First-principles data

At the r2SCAN level, TiFeRhPt [I-4m2] (remark: metallic, and in good metals electrons carry most of the heat) shows a bulk/shear modulus ratio of 2.50, a speed of sound (longitudinal) of 5.26 km s⁻¹, a shear wave velocity of 2.69 km s⁻¹, an average sound speed v_avg of 3.01 km s⁻¹, a Debye temp. of 370 K and a minimal lattice thermal conductivity (k_min) of 1.0 W/m·K.